interstitial hydrogen impurity at the (110) twin plane of NiSi (MnP prototype), 1.47 solute atoms/nm² / RPBE (remark: not checked against measurements) / E_seg (best site, relative to the matching site in bulk NiSi, negative if bound) -0.06 eV